Computed values

According to GW (G0W0@r²SCAN), Bi2Sb4SeTe8 in Cm (+1.2% biaxial strain in the (001) plane) has a calculated band-gap energy of 0.49 eV.
At the HSE06 level, GaAl$_{2}$P$_{3}$ (gallium aluminum phosphide) in P3m1, no. 156 (uniaxial strain ∥ [0001]: -1.6%) shows a calculated band-gap energy of 2.20 eV.
According to PBEsol, intermetallic V$_{6}$PdGa in Pm$\bar{3}$, no. 200 has a calculated band-gap energy of 0.00 eV.
At the HSE06 level, Pb$_{2}$MgZnS$_{4}$ (lead magnesium zinc sulfide) in Pmmm, no. 47 (same cell size and shape as Pb$_{2}$MgZnSe$_{4}$) shows a calculated band-gap energy of 0.00 eV.